Calculated properties

DFT (LDA) gives Si3GeC4 [P3m1, #156] a theoretical Eg of 1.89 eV.
PET-OMat-S (machine-learned potential) gives Cu2ZnTiS2Se2 [P1, #1] a bulk modulus K of 70 GPa.
mTASK predicts that WSBr4 [P-1, #2] (external pressure of 0.5 GPa) has a theoretical Eg of 2.02 eV.
DFT-HSE06 gives La2YBiTe2 [Imm2] (+1.2% uniaxial strain along [001]) a theoretical Eg of 0.00 eV.